r2SCAN on r2SCAN+rVV10 geometries gives bare anatase TiO2(001) (remark: the real surface's full reconstruction is left out) an electronic dielectric constant (in the middle of a thin slab, along its normal) of 5.8.

optB88-vdW//rev-vdW-DF2 predicts that the decomposition of surface-bound WO(OH)Cl₂ to surface-bound WO₂Cl₂ and hydrogen adatom on W(110) (remark: this method puts whole depositions too far uphill; a pose with a barely broken bond is lower) has a reaction energy (each species adsorbed separately) of -0.73 eV.

RPBE-D3//r2SCAN+rVV10 gives Si₂H₆/AlN(101̄0), clean surface (undissociated, 1.08 molecules/nm²) (remark: not checked against measurements; at best metastable, as a reacted form is lower in r2SCAN+rVV10) an adsorption energy (negative if bound) of -0.79 eV.

r2SCAN meta-GGA gives a Pd-for-Ga substitution (Pd_Ga) in zinc blende gallium arsenide (defect charge of -1) (remark: rough, as its electronic state depends on the k-points) a distance from Pd to As (the 3 nearest As) of 2.42 Å and a distance from Pd to As (the 4th nearest As) of 2.45 Å.

r2SCAN meta-GGA predicts that P42/nmc tetragonal HfO₂, Sr on 3.12% of cation sites, compensating O vacancies on 1.56% of O sites (Hf₃₁SrO₆₃ SQS supercell, one configuration, matched to the polar phase's (001) plane at -2% biaxial strain, own lowest-energy orientation) (remark: not checked against measurements; the tetragonal cell is distorted, and is tetragonal only on average) has a shortest edge of the pseudocubic cell of 4.935 Å, a middle edge of the pseudocubic cell of 5.154 Å and a longest edge of the pseudocubic cell of 5.162 Å.

PBE0-D3(BJ)/SMD//B3LYP-D4 with 12 explicit outer waters gives the aqueous-phase conversion of [Ce(C₃H₂O₄)(H₂O)₈]⁺ to [Ce(C₃H₂O₄)(OH)(H₂O)₆] with release of H₂O and H⁺ (ligand, in any protonation state: malonate) (remark: the same calculation in ωB97M-V/SMD missed its lab check; the method's mean absolute error on like measurements is 2.2 log units) a pKa at 25 °C of 1.7.

r2SCAN on r2SCAN+rVV10 geometries gives a C atom (in C4H11O3Si; bonded to 3 H and C; one of 2 alike) of the adsorbed product of the step O-Si(OEt)3* + H2O → O-Si(OH)(OEt)2* + EtOH (earlier: Si(OEt)4 binds at O-H and loses OEt as EtOH) on amorphous SiO₂ with a surface OH density of 4.1 nm⁻² (surface concentration Γ = 0.69 nm⁻²) (remark: one small patch, and a learned potential made the glass; the surface is metastable, as it has a lower form; the product may have lower forms) a Bader charge of C (ground state) of 0.06 e, a Bader charge of C (with the core hole, counting its charge) of -1.12 e and an adsorbate's gain of Bader electrons with the core hole (which overstates the charge transfer) of 0.04.

r2SCAN meta-GGA gives a Ga atom (bonded to 4 O; 3.43 Å from the defect) at an O vacancy holding one H (charge +1; as H on metal; the missing O was bonded to 1 In, 1 Ga and 1 Zn; nearest metals Zn at 1.8 Å, In at 2.0 Å, Ga at 2.8 Å, Zn at 3.0 Å and Zn at 3.3 Å) in amorphous InGaZnO4 of low density (5.24 g/cm³) (remark: not checked against measurements; a learned potential made the glass; the structure isn't a minimum in HSE06; without the cell's charged background, about 0.2 eV higher per unit of positive charge; with the core hole its sign may differ) an initial-state Ga 1s binding-energy shift (relative to its element's mean in the defect-free film) of -0.06 eV and an initial-state Ga 1s binding-energy shift (relative to the same atom without the defect) of 0.11 eV.